{"compound": "V_O near the SiO₂/Si(001) interface", "system": "5.9 Å into the amorphous SiO2 from interface 1, total charge 0, reaction: Si-Si + a free H atom → Si• + H-Si, or a bridge of H", "method": "r2SCAN meta-GGA", "remark": "one path at one site in one model; more than one step, with one saddle converged; not checked against measurements", "reverse activation energy [eV]": 1.02}
{"compound": "zinc-blende InP", "space_group": "F-43m", "system": "Be on In's site next to O on P's site, in its lowest form at each charge", "method": "HSE06 hybrid DFT", "trap level Et − Ev (2+/0) [eV]": 0.28, "∂(ε(+2/0) − E_VBM)/∂P [meV/GPa]": -149, "pressure coefficient of the (+2/0) transition level relative to the conduction band, as depth below the CBM [meV/GPa]": 238}
{"compound": "substitutional Cu on the Hf site in amorphous Hf₄₁Si₁₁N₄₈", "system": "arithmetic mean over sites", "method": "RPBE on r2SCAN geometries", "remark": "not checked against measurements; a learned potential made the glass; some hops differ from the host atom's; only 2 sites gave a value; sites were chosen for an easy hop of the host's atom", "defect-pair binding energy with a neighbouring V_Hf (positive: attractive, negative: repulsive) [eV]": -0.33, "activation energy offset from hafnium self-diffusion by vacancy hopping (migration energy difference minus vacancy binding energy) [eV]": -0.87}
{"compound": "gas-phase protolysis WH2Cp2 + CH3C(O)OH → WH2(CH3C(O)O)Cp + CpH", "method": "transition-state theory with Eckart tunneling on ωB97M-V//ωB97X-D3(BJ)", "remark": "this method missed its lab check on rates", "log₁₀ of the rate coefficient in cm³ molecule⁻¹ s⁻¹ at 100 °C in the high-pressure limit": -35.8, "log₁₀ of the rate coefficient in cm³ molecule⁻¹ s⁻¹ at 200 °C in the high-pressure limit": -31.4, "log₁₀ of the rate coefficient in cm³ molecule⁻¹ s⁻¹ at 300 °C in the high-pressure limit": -28.5, "log₁₀ of the rate coefficient in cm³ molecule⁻¹ s⁻¹ at 400 °C in the high-pressure limit": -26.5}
{"compound": "theta-alumina", "system": "V_Al-Hᵢ associate, charge 0, spin 1, on the Al site with 4 O at a mean 1.77 Å, about C1 symmetry, nucleus: O with 4 Al at 1.80 to 2.03 Å, 2.64 Å from the atom with the most spin", "method": "r2SCAN on HSE06 geometries", "remark": "in a test radical the isotropic part was over 25% off the all-electron value", "a_iso(¹⁷O) [MHz]": -4.13, "axial component of the ¹⁷O hyperfine tensor, (A∥ − A_iso)/2 [MHz]": -3.30}
{"compound": "F_O defect in a-In-Ga-Zn-O with a cation ratio of In:Ga:Zn = 2:1:1", "system": "in place of an O atom that had three In nearest neighbors at 2.02, 2.06 and 2.12 Å", "method": "DD-PBE0", "remark": "a learned potential made the glass; not checked against measurements; one site in one model", "Fermi level, counted upwards from the conduction band minimum, at which the ion takes two electrons and parts into a neutral O vacancy and a distant ion (charge +1) [eV]": 0.21}
{"compound": "polar orthorhombic ZrO₂ (space group Pca2₁)", "system": "(101) film, +1% biaxial strain, homogeneous switching via the tetragonal phase", "method": "HSE06 on r2SCAN+rVV10 geometries", "calculated bandgap (at the transition state) [eV]": 5.76}
{"compound": "Si(110) surface with all other sites capped by H", "system": "band of the bend of SiH bonded to three Si (4 modes per cell) at the reacting site after the step Cl* + H* → HCl(g) (at two bonded surface atoms (Si-Cl and Si-H)), A_cell = 1.3 nm²", "method": "GGA-PBEsol", "remark": "not checked against measurements; the product may have lower forms", "infrared intensity I⊥ (per cell, field perpendicular to the surface plane) [km/mol]": 1.7}
{"compound": "Cu", "space_group": "Fm-3m", "system": "cleavage through a sheet of interstitial B in the (111) plane, 4.52 B per nm² or 1 per 4 primitive cells of the plane, neutral cell, cut between atomic planes 2.06 Å apart", "method": "r2SCAN+rVV10 on r2SCAN geometries", "remark": "not checked against measurements; a lower form of the guests in the crystal wasn't tried", "E_seg per B atom (bulk → relaxed cleavage surface, negative values weaken cohesion) [eV]": -0.33, "relative shift of the relaxed separation work from the pure-crystal value [%]": -6.3}
{"compound": "cubic ruthenium", "space_group": "Fm3̄m, No. 225", "system": "sheared along [112̄] on the (111) plane with hydrostatic pressure held at 4 GPa, remaining stresses relaxed, stress and strain referenced to the hydrostatically compressed crystal", "method": "RPBE", "remark": "past the first instability in r2SCAN", "shear stress based on instantaneous area at a shear strain γ of 10.5% [GPa]": 14.6, "shear stress based on instantaneous area at a shear strain γ of 14% [GPa]": 18.4, "shear stress based on instantaneous area at a shear strain γ of 17.5% [GPa]": 21.1, "shear stress based on instantaneous area at a shear strain γ of 21% [GPa]": 22.2, "shear stress based on instantaneous area at a shear strain γ of 24.5% [GPa]": 21.4}
{"compound": "the aqueous cleavage of the Si-O bond of Si(OH)F2-OSiH3 (a cluster model of SiO2) by acid hydrolysis with H3O⁺", "system": "2 further explicit waters, etchant at 1 mol/L, associative path", "method": "ωB97M-V/SMD//B3LYP-D4", "remark": "this method missed its lab check; probably too high, as the hydronium must stay beside the bond", "Gibbs free energy of the third intermediate (adduct) relative to the separated reactants at 25 °C [kJ/mol]": 67.7, "fourth transition-state free energy with respect to infinitely separated reactants (silicon–oxygen bond cleavage, 25 °C) [kJ/mol]": 69.5, "relative free energy of the product complex (PC) at 25 °C, with the sum of the isolated reactants set to zero [kJ/mol]": 46.7}
{"compound": "NbSi2", "space_group": "P6222", "system": "La on Nb's site, rich limits set by the pure elements or spontaneous vacancies, ignoring other compounds", "method": "r2SCAN meta-GGA", "remark": "not checked against measurements", "La impurity formation energy in the Nb-rich limit, referenced to bulk La [eV]": 4.53, "La impurity formation energy in the Si-rich limit, referenced to bulk La [eV]": 2.92}
{"compound": "Ir(hfac)(CO)2 adsorbed on Ir(211) precovered with 2.2 B per nm²", "system": "1.82 nm² cell, hfac: hexafluoroacetylacetonate", "method": "optB88-vdW//rev-vdW-DF2", "remark": "the same calculation in rev-vdW-DF2 missed its lab check on clean surfaces; an adsorbed state may be short-lived; it binds differently on the clean surface", "coverage-induced change in adsorption energy from the clean surface (positive if weaker) [eV]": 0.71}
{"compound": "H_i near the o-HfO₂(100)/a-SiO₂ interface", "system": "site 4.0 Å deep in the orthorhombic HfO₂ from interface 2, bound to 1 O (charge +1) or to 3 Hf (charge -2)", "method": "r2SCAN meta-GGA", "remark": "one site in one model; the H stays a proton, with its electrons on the stack's own atoms; the same calculation in HSE06 missed its lab check", "effective electron correlation energy, U_eff, of the defect in charge state 0 [eV]": -2.86}
{"compound": "HfO₂:Cr (12.5 cat%) in the monoclinic P21/c phase with compensating V_O on 3.12% of sites", "system": "cell and ions relaxed to zero stress, single Hf₂₈Cr₄O₆₂ SQS cell", "method": "DFT-LDA", "remark": "not checked against measurements", "relative energy (polar Pca2_1 phase = 0) [meV per formula unit]": -52.5}
{"compound": "wurtzite aluminum nitride", "space_group": "P6₃mc, No. 186", "system": "Be_Al-Zr_Al associate, charge +1, spin 1/2, about C1 symmetry, nucleus: N with 4 Al at 1.89 to 1.90 Å, 2.88 Å from the atom with the most spin", "method": "r2SCAN on HSE06 geometries", "¹⁴N nuclear quadrupole coupling constant [MHz]": 0.27, "local spin population from Voronoi analysis [electrons]": 0.052}
{"compound": "clean Au(111)", "system": "ordered monolayer of the phosphonic acid C6H7O3P (R-PO(OH)2 → RPO3* + H2, R = phenyl), 3.43 molecules/nm², 1 per cell", "method": "r2SCAN+rVV10 on rev-vdW-DF2 geometries", "remark": "this kind of calculation missed its lab check; such changes were mostly too negative; without the herringbone reconstruction", "WF shift vs. uncoated substrate [eV]": -0.03}
{"compound": "adsorbed palladium cluster of 4 atoms on single-layer MoTe₂", "system": "putative global minimum, unreacted with the surface", "method": "r2SCAN+rVV10", "remark": "this method missed its lab check; rests on an intact structure that is metastable against reacting with the surface; this method wrongly makes the bulk metal magnetic", "energy per atom above the bulk-metal reference [eV]": 1.42}
{"compound": "reaction CoCp(CO)2* → Co(cyclo[CCHCHCHCH])(CO)2* + H* on Co/Si-terminated CoSi(100) precovered with 14.1 Si per nm²", "system": "lateral cell area: 1.56 nm²", "method": "harmonic transition-state theory on rev-vdW-DF2", "remark": "this method missed its lab check on clean surfaces' barriers; the barrier may be too high, as the path starts above the reactants' lowest state; the surface itself rearranges; may be too fast, as any rise to the separated fragments isn't counted", "log₁₀ of the surface reaction probability per collision from the gas phase at 300 °C": -5.3}
{"compound": "layered hexagonal phase of AlN containing indium at 12.5% and lanthanum at 12.5% of the cation sites, constrained to stay flat", "system": "cell and ions relaxed to zero stress, single Al₃₆In₆La₆N₄₈ SQS cell", "method": "r2SCAN+rVV10", "effective CN of N": 3.5, "mean bond length at N sites [angstrom]": 1.959}
{"compound": "vacuum-separated Hf₀.₅Zr₀.₅O₂ (111) slab containing 10 cation planes and constructed from the non-centrosymmetric orthorhombic structure (space group Pca2_1)", "system": "polar axis along c, alternating Hf and Zr planes, 4 H₂O adsorbed on each surface and 1 H⁺ transferred from the positive to the negative surface per 45 Å² cell", "method": "r2SCAN+rVV10", "remark": "not checked against measurements", "effective coordination number in cation layer 7, counted from the positively polarized surface": 6.8, "effective coordination number in cation layer 8, counted from the positively polarized surface": 6.8, "effective coordination number in cation layer 9, counted from the positively polarized surface": 6.7, "effective coordination number in cation layer 10, counted from the positively polarized surface": 6.7}
{"compound": "Al adatom on Hf(0001)", "method": "RPBE", "remark": "the same calculation in r2SCAN+rVV10 missed its lab check on metal adatoms; the slab's magnetism may be an artefact", "E_ads (vs. isolated atom, negative = bound) [eV]": -3.194}
{"compound": "Ni on Si's site near the interface of pseudomorphic Si0.75Ge0.25 on Si(001)", "system": "2.1 Å deep in Si₀.₇₅Ge₀.₂₅, measured from interface 1, 4-fold coordinated by Si", "method": "HISS", "remark": "one site in one model; one charge is only metastable", "+1/0 trap level above the Si₀.₇₅Ge₀.₂₅ valence band edge [eV]": -0.15}
{"compound": "CH₃CN* → CH₂CN* + H* on the Ni/Si-terminated NiSi(010) surface (lattice parameters b < a < c)", "method": "RPBE//rev-vdW-DF2", "remark": "not checked against measurements", "ΔE of reaction with adsorbates at infinite separation [eV]": 0.44}